Calculated properties

Compound, System, Theory, Remark, Result
substitutional Ge at a site 5.2 Å below the Mo(111) surface, -, BEEF-vdW on rescaled rev-vdW-DF2 geometries, the same calculation in rev-vdW-DF2 missed its lab check on pure metals, substitution energy of Ge for Mo relative to bulk Ge and bulk Mo 0.45 eV
single Ga-for-Si substitution in the terminating Ni/Si plane of NiSi(111), axes chosen so that b < a < c, rev-vdW-DF2, this method missed its lab check on pure metals, "reaction energy of Ga-for-Si substitution by GaH3 gas, with 3/2 H2(g) and solid Si as by-products -1.61 eV; impurity segregation energy, E(this site) − E(same site type 4.9 Å deep) -0.38 eV"
Si-terminated CoSi2(111) surface with one Si atom at 1.5 Å depth replaced by Ru, -, BEEF-vdW on rescaled rev-vdW-DF2 geometries, the same calculation in rev-vdW-DF2 missed its lab check on pure metals; the thin clean slab is slightly more stable with its upper planes slid, "substitution energy of Ru for Si relative to bulk Ru and bulk Si 0.69 eV; impurity segregation energy, E(this site) − E(same site type 6.1 Å deep) 0.32 eV"
Al-terminated Al3Ta(110) surface with one Al atom at 1.1 Å depth replaced by C, carbon relaxes away from the ideal site, rev-vdW-DF2, this method missed its lab check on pure metals, "ΔE_sub for C replacing Al, with μ(C) = E(CH4, gas) − 2 E(H2, gas) and μ(Al) = E(solid Al) per atom 3.49 eV; impurity segregation energy, E(this site) − E(same site type 4.0 Å deep) 0.38 eV"
Cl in place of one Si atom 0.5 Å below the Si-terminated tetragonal MoSi2(112) surface, Cl relaxes off the site, rev-vdW-DF2, this method missed its lab check on pure metals, "Cl-for-Si substitutional energy with μ(Cl) = E(HCl, gas) − ½E(H2, gas) and μ(Si) = E(solid Si) per atom -0.33 eV; impurity segregation energy, E(this site) − E(same site type 4.4 Å deep) -3.85 eV"
Mg in place of one Cu atom 2.1 Å below the Cu(111) surface, -, rev-vdW-DF2, this method missed its lab check on pure metals, "substitution energy of Mg for Cu relative to bulk Mg and bulk Cu -0.14 eV; impurity segregation energy, E(this site) − E(same site type 4.1 Å deep) -0.05 eV"
single Sb-for-Al substitution in the uppermost atomic plane of Al(111), -, rev-vdW-DF2, this method missed its lab check on pure metals, "reaction energy of Sb-for-Al substitution by SbH3 gas, with 3/2 H2(g) and solid Al as by-products -1.44 eV; impurity segregation energy, E(this site) − E(same site type 4.7 Å deep) -0.97 eV"
Ru_Ti defect 1.8 Å beneath the Si-terminated (111) surface of C54-TiSi2, "shortest axis a, longest axis c", RPBE on rescaled rev-vdW-DF2 geometries, the same calculation in rev-vdW-DF2 missed its lab check on pure metals; the clean surface is partly reconstructed, "substitution energy of Ru for Ti relative to bulk Ru and bulk Ti 0.68 eV; impurity segregation energy, E(this site) − E(same site type 4.7 Å deep) 0.08 eV"
C in place of one Rh atom 2.3 Å below the Al/Rh-terminated RhAl(110) surface, C relaxes off the site, RPBE on rescaled rev-vdW-DF2 geometries, "the same calculation in rev-vdW-DF2 missed its lab check on pure metals; metastable, as the impurity lies over 1 eV lower away from the site", "ΔE_sub for C replacing Rh, with μ(C) = E(CH4, gas) − 2 E(H2, gas) and μ(Rh) = E(solid Rh) per atom 6.51 eV; impurity segregation energy, E(this site) − E(same site type 4.3 Å deep) -0.35 eV"
As_Al defect 2.1 Å beneath the Al/Ru-terminated (110) surface of RuAl, -, r2SCAN+rVV10 on rescaled rev-vdW-DF2 geometries, the same calculation in rev-vdW-DF2 missed its lab check on pure metals; the slab may have a lower magnetic state, "reaction energy of As-for-Al substitution by AsH3 gas, with 3/2 H2(g) and solid Al as by-products 0.01 eV; impurity segregation energy, E(this site) − E(same site type 4.2 Å deep) 0.07 eV"
Mo in place of one Ru atom 4.2 Å below the Ru/Si-terminated CsCl-type RuSi(110) surface, -, rev-vdW-DF2, this method missed its lab check on pure metals, substitution energy of Mo for Ru relative to bulk Mo and bulk Ru 1.10 eV
substitutional O at a site 2.2 Å below the W(110) surface, oxygen relaxes away from the ideal site, BEEF-vdW on rescaled rev-vdW-DF2 geometries, the same calculation in rev-vdW-DF2 missed its lab check on pure metals, "substitution energy of O for W (O referenced to gas-phase H2O minus H2, W to solid W) 3.38 eV; impurity segregation energy, E(this site) − E(same site type 4.4 Å deep) -0.10 eV"
ScSi(010) slab with one Zn atom substituted at the Si site 5.4 Å below its Sc-terminated surface, axes c < a < b, r2SCAN+rVV10 on rescaled rev-vdW-DF2 geometries, "the same calculation in rev-vdW-DF2 missed its lab check on pure metals; run without spin, though it may be magnetic", substitution energy of Zn for Si relative to bulk Zn and bulk Si 1.03 eV
Si-terminated PtSi(011) surface with one Si atom at 3.1 Å depth replaced by Ti, axes chosen so that b < a < c, rev-vdW-DF2, this method missed its lab check on pure metals, "substitution energy of Ti for Si relative to bulk Ti and bulk Si 0.01 eV; impurity segregation energy, E(this site) − E(same site type 5.1 Å deep) -0.26 eV"
one silicon atom incorporated at the molybdenum lattice site 1.5 Å below the Mo3Si (110) surface terminated by silicon, silicon relaxes away from the ideal site, r2SCAN+rVV10 on rescaled rev-vdW-DF2 geometries, the same calculation in rev-vdW-DF2 missed its lab check on pure metals, "substitution energy of Si for Mo relative to bulk Si and bulk Mo 0.53 eV; impurity segregation energy, E(this site) − E(same site type 4.1 Å deep) -0.63 eV"
Si-terminated ZrSi2(021) surface with one Si atom at 0.4 Å depth replaced by I, "axes c < a < b, I relaxes off the site", RPBE on rescaled rev-vdW-DF2 geometries, the same calculation in rev-vdW-DF2 missed its lab check on pure metals, "I-for-Si substitutional energy with μ(I) = E(HI, gas) − ½E(H2, gas) and μ(Si) = E(solid Si) per atom -1.06 eV; impurity segregation energy, E(this site) − E(same site type 5.3 Å deep) -3.67 eV"
Si-terminated TaSi2(10-12) surface with one Si atom at 0.4 Å depth replaced by Ni, -, r2SCAN+rVV10 on rescaled rev-vdW-DF2 geometries, the same calculation in rev-vdW-DF2 missed its lab check on pure metals, "E_sub (Ni replacing Si, vs. solid Si and FM solid Ni) 1.31 eV; impurity segregation energy, E(this site) − E(same site type 4.2 Å deep) 0.15 eV"
substitutional Cu at a site 4.3 Å below the Rh(111) surface, -, rev-vdW-DF2, this method missed its lab check on pure metals, substitution energy of Cu for Rh relative to bulk Cu and bulk Rh 0.52 eV
substitutional Sb at a site 2.2 Å below the Ta(110) surface, -, r2SCAN+rVV10 on rescaled rev-vdW-DF2 geometries, the same calculation in rev-vdW-DF2 missed its lab check on pure metals, "reaction energy of Sb-for-Ta substitution by SbH3 gas, with 3/2 H2(g) and solid Ta as by-products -1.29 eV; impurity segregation energy, E(this site) − E(same site type 4.6 Å deep) 0.55 eV"
single Co-for-Ru substitution in the uppermost atomic plane of Ru(0001), -, rev-vdW-DF2, this method missed its lab check on pure metals, "E_sub (Co replacing Ru, vs. solid Ru and FM solid Co) 0.17 eV"
single C-for-Ti substitution in the uppermost atomic plane of Ti(0001), carbon relaxes away from the ideal site, RPBE on rescaled rev-vdW-DF2 geometries, "the same calculation in rev-vdW-DF2 missed its lab check on pure metals; magnetic, but relaxed without spin; a whole plane shifted sideways, so it may depend on the slab's size", "ΔE_sub for C replacing Ti, with μ(C) = E(CH4, gas) − 2 E(H2, gas) and μ(Ti) = E(solid Ti) per atom 1.43 eV"
Ag in place of one Al atom 4.1 Å below the Al/Co-terminated CoAl(110) surface, -, BEEF-vdW on rescaled rev-vdW-DF2 geometries, the same calculation in rev-vdW-DF2 missed its lab check on pure metals, substitution energy of Ag for Al relative to bulk Ag and bulk Al 3.04 eV
Ru in place of one Rh atom 0.5 Å below the Si-terminated MnP-type RhSi(011) surface, axes b < a < c, rev-vdW-DF2, this method missed its lab check on pure metals, "substitution energy of Ru for Rh relative to bulk Ru and bulk Rh 0.88 eV; impurity segregation energy, E(this site) − E(same site type 3.3 Å deep) 0.27 eV"
Al-terminated NiAl(100) surface with one Al atom at 5.7 Å depth replaced by P, -, r2SCAN+rVV10 on rescaled rev-vdW-DF2 geometries, "the same calculation in rev-vdW-DF2 missed its lab check on pure metals; the clean slab may be magnetic; run without spin, though it may be magnetic", "reaction energy of P-for-Al substitution by PH3 gas, with 3/2 H2(g) and solid Al as by-products 1.10 eV"
ferromagnetic Co(0001) with one Co atom at a depth of 4.0 Å replaced by Ni, -, BEEF-vdW on rescaled rev-vdW-DF2 geometries, the same calculation in rev-vdW-DF2 missed its lab check on pure metals, "substitution energy (Ni taken from ferromagnetic solid Ni, Co returned to ferromagnetic solid Co) -0.03 eV"
Ge_Ta defect at a depth of 0.6 Å in N-terminated ε-TaN(10-11), germanium relaxes away from the ideal site, BEEF-vdW on rescaled rev-vdW-DF2 geometries, the same calculation in rev-vdW-DF2 missed its lab check on pure metals, substitution energy of Ge for Ta relative to bulk Ge and bulk Ta 1.19 eV
substitutional S at the Ti site 4.2 Å below the Al-terminated γ-TiAl(110) surface, (hkl) based on the 4-atom cell, r2SCAN+rVV10 on rescaled rev-vdW-DF2 geometries, the same calculation in rev-vdW-DF2 missed its lab check on pure metals; the slab may have a lower magnetic state, "substitution energy of S for Ti (S referenced to gas-phase H2S minus H2, Ti to solid Ti) 0.35 eV"
substitutional Pt at a site 2.2 Å below the Nb(110) surface, -, BEEF-vdW on rescaled rev-vdW-DF2 geometries, the same calculation in rev-vdW-DF2 missed its lab check on pure metals, "substitution energy of Pt for Nb relative to bulk Pt and bulk Nb -1.19 eV; impurity segregation energy, E(this site) − E(same site type 4.6 Å deep) 0.58 eV"
In in place of one Al atom 4.7 Å below the Al-terminated θ-CuAl2(001) surface, -, r2SCAN+rVV10 on rescaled rev-vdW-DF2 geometries, the same calculation in rev-vdW-DF2 missed its lab check on pure metals, "reaction energy of In-for-Al substitution by InH3 gas, with 3/2 H2(g) and solid Al as by-products -1.34 eV"
substitutional Ru at a site 2.3 Å below the Pd(111) surface, -, rev-vdW-DF2, "this method missed its lab check on pure metals; magnetic, but relaxed without spin", "substitution energy of Ru for Pd relative to bulk Ru and bulk Pd 0.45 eV; impurity segregation energy, E(this site) − E(same site type 4.5 Å deep) -0.05 eV"
Al3Ti(110) slab with one Ga atom substituted at the Ti site 1.3 Å below its Al-terminated surface, gallium relaxes away from the ideal site, r2SCAN+rVV10 on rescaled rev-vdW-DF2 geometries, the same calculation in rev-vdW-DF2 missed its lab check on pure metals, "reaction energy of Ga-for-Ti substitution by GaH3 gas, with 3/2 H2(g) and solid Ti as by-products 0.42 eV; impurity segregation energy, E(this site) − E(same site type 4.0 Å deep) -0.10 eV"
substitutional Rh at a site 4.4 Å below the Ir(111) surface, -, RPBE on rescaled rev-vdW-DF2 geometries, the same calculation in rev-vdW-DF2 missed its lab check on pure metals, substitution energy of Rh for Ir relative to bulk Rh and bulk Ir -0.08 eV